Computed values

We ran WC on CoInF<sub>6</sub> (R-3) (remark: doubtful: it includes the strain energy of another functional's geometry) and found that its E<sub>form</sub> is -2.05 eV per atom.
When P2-CoNaO<sub>2</sub> is calculated with RPA@r2SCAN (remark: doubtful: it includes the strain energy of another functional's geometry), the E<sub>form</sub> is -1.52 eV per atom.
We ran DFT (r2SCAN) on WIrO<sub>4</sub> (I4<sub>1</sub>md) and found that its E<sub>form</sub> is -1.49 eV per atom.
We ran r2SCAN+D3(BJ) on LaIBr (P2<sub>1</sub>/m) and found that its E<sub>form</sub> is -2.01 eV per atom.
We ran TM on ZrMnY<sub>2</sub>S<sub>6</sub> (R3) (remark: doubtful: it includes the strain energy of another functional's geometry) and found that its E<sub>form</sub> is -1.69 eV per atom.
We ran BEEF-vdW on Lu6P2SbAs3 (Cm) (remark: doubtful: it includes the strain energy of another functional's geometry) and found that its E<sub>form</sub> is -1.34 eV per atom.
We ran LAK on AlIn3N3As (Pm) (remark: doubtful: it includes the strain energy of another functional's geometry) and found that its E<sub>form</sub> is -0.27 eV per atom.
When Y<sub>4</sub>CGa<sub>2</sub> (I4/mmm) is calculated with AM05 (remark: doubtful: it includes the strain energy of another functional's geometry), the E<sub>form</sub> is -0.45 eV per atom.
When cubic NiLaO<sub>3</sub> is calculated with DFT (r2SCAN), the E<sub>form</sub> is -2.49 eV per atom.
When Nb<sub>2</sub>Bi<sub>2</sub>BaO<sub>9</sub> (I4/mmm) is calculated with r2SCAN+D3(BJ), the E<sub>form</sub> is -2.54 eV per atom.
When Hf3TiRu2 (Amm2) is calculated with BLYP (remark: doubtful: it includes the strain energy of another functional's geometry), the E<sub>form</sub> is -0.45 eV per atom.
When tetragonal Ni<sub>2</sub>La<sub>3</sub>O<sub>7</sub> is calculated with hybrid DFT (HSE06) (remark: doubtful: it includes the strain energy of another functional's geometry), the E<sub>form</sub> is -2.67 eV per atom.
We ran TM on Ni<sub>5</sub>PtCoFe (Pmm2) (remark: doubtful: it includes the strain energy of another functional's geometry) and found that its E<sub>form</sub> is -0.06 eV per atom.
When AuUAs<sub>2</sub> (P4/nmm) is calculated with DFT (r2SCAN), the E<sub>form</sub> is -0.62 eV per atom.
When Ti<sub>2</sub>NbZrSi<sub>4</sub> (Pmmm) is calculated with DFT (PBEsol), the E<sub>form</sub> is -0.56 eV per atom.
When PdLaSi<sub>2</sub> (Cmcm) is calculated with DFT (PBEsol), the E<sub>form</sub> is -0.93 eV per atom.
When AlGa<sub>6</sub>Mg (P4/mmm) is calculated with r2SCAN+rVV10, the E<sub>form</sub> is 0.04 eV per atom.
When Hf3Zr3PdSb2 (P-62m) is calculated with WC (remark: doubtful: it includes the strain energy of another functional's geometry), the E<sub>form</sub> is -0.62 eV per atom.
When W3MoS7Te (P3m1) is calculated with r2SCAN+D3(BJ), the E<sub>form</sub> is -0.85 eV per atom.
When ordered MnSi<sub>0.5</sub>Ge<sub>0.5</sub> (P2<sub>1</sub>) is calculated with hybrid DFT (HSE06) (remark: doubtful), the E<sub>form</sub> is 0.08 eV per atom.
We ran MACE-MPA-0 (machine-learned potential) on FePd (Pmma) and found that its E<sub>form</sub> is -0.04 eV per atom.
When Zn2STe (R3m) is calculated with SG4 (remark: doubtful: it includes the strain energy of another functional's geometry), the E<sub>form</sub> is -0.47 eV per atom.
When Ti<sub>7</sub>TaN<sub>4</sub> (P3m1) is calculated with r2SCAN+SOC, the E<sub>form</sub> is -1.40 eV per atom.
When SnZnO<sub>3</sub> (R-3c) is calculated with DFT (PBEsol), the E<sub>form</sub> is -1.61 eV per atom.